DFT results

Calculations on SrAu4Ge3 [P4/mmm] with r2SCAN yield a unscreened plasma energy of free electrons of 5.38 eV, a least unscreened plasma energy over polarisations of 4.42 eV, a lowest plasmon of 12.82 eV, a plasmonic quality −ε1/ε2 at 633 nm of 0.04, a sunlight absorbed by an opaque piece of 39 % and a daylight through a 10 nm film of 25 %.
Calculations on Ga4Fe3Hf2 [Fmmm, No. 69] with r2SCAN yield an electrons per atom (filled shells, Hf 5d) of 3.1, a band centre from the Fermi level (filled shells, Hf 5d) of -2.42 eV, an electrons per atom (filled shells, Fe 3d) of 6.8, a band centre from the Fermi level (filled shells, Fe 3d) of -2.55 eV, an electrons per atom (filled shells, Ga 4s) of 1.1 and a band centre from the Fermi level (filled shells, Ga 4s) of -6.83 eV.